DFT results

With r2SCAN+U+rVV10, we obtain for KPdCrF6 (F-43m) an E_f of -2.5 eV/atom.
Calculations on SnHgSrBa (F-43m, No. 216) with r2SCAN yield a net magnetization of 0.0 Bohr magnetons per atom.